Simulation summary

CsPrZnTe3 [Cmcm, no. 63] was studied in r2SCAN+rVV10, where its bulk modulus equals 21 GPa. Ga3Sn [Fm-3m, no. 225] was studied in DFT (r2SCAN), where its interband ε2 (3 eV) equals 4.3 and its interband ε2 (5 eV) equals 0.87. Within r2SCAN+rVV10, CrZr6I12 [R-3, no. 148] is found to have an energy above hull of 1 meV/atom, a cohesive energy of 4.00 eV/atom, a density of 5.46 g/cm³ and a formation energy with spin-orbit coupling of -0.977 eV/atom. Within DFT (r2SCAN), Na4O(CO3) [P1] is found to have a hole mass (along a) of 0.99 m_e. Within hybrid DFT (HSE06), C3H11N6O3PS2 [P-1, no. 2] is found to have a calculated least direct gap of 4.82 eV and a calculated band gap with spin-orbit coupling of 4.75 eV. Within r2SCAN+U shifted to the HSE06 gap, Li4Mn3FeO8 [R-3m] is found to have a refractive index at 589 nm (across c) of 3.65 and a refractive index at 589 nm (along c) of 3.37. Within DFT (r2SCAN), RbAlTi2O6 [C2/c, no. 15] is found to have a nearest neighbours (Al–O) of 1.75 Å, a nearest neighbours (Ti–O) of 1.79 Å and a nearest neighbours (Rb–O) of 2.84 Å. Ca2Hf3O8 [C2/m, no. 12] was studied in DFT (r2SCAN), where its shear modulus equals 54.8 GPa, its Young's modulus equals 144 GPa, its Poisson ratio equals 0.31, its density equals 6.75 g/cm³, its hydrostatic bulk modulus equals 122 GPa and its universal anisotropy index equals 0.88. Ag2Te3 [Immm, no. 71] was studied in r2SCAN+rVV10, where its plasma frequency equals 6.17 eV, its rms Fermi velocity equals 12.6 ×10⁵ m/s, its resistivity times mean free path equals 16.9 ×10⁻¹⁶ Ω m², its lowest plasma frequency equals 0.96 eV, its highest plasma frequency equals 8.42 eV and its resistivity times mean free path along best axis equals 9.92 ×10⁻¹⁶ Ω m². Within r2SCAN+U+rVV10 shifted to the HSE06 gap, FeGeF4 [C2/c, no. 15] is found to have a refractive index at 589 nm (nearly perpendicular to the bc plane) of 1.72, a refractive index at 589 nm (along b) of 1.74 and a refractive index at 589 nm (at 10° from c) of 1.86. Within DFT (r2SCAN), LuNiOsSi2 [I-4m2, no. 119] is found to have a resistivity times mean free path along worst axis of 18.1 ×10⁻¹⁶ Ω m². RbCmS2 [P6_3/mmc, no. 194] was studied in r2SCAN+rVV10, where its mean Bader basin volume (Rb) equals 27.7 Å³, its mean Bader basin volume (Cm) equals 19.8 Å³ and its mean Bader basin volume (S) equals 32.4 Å³.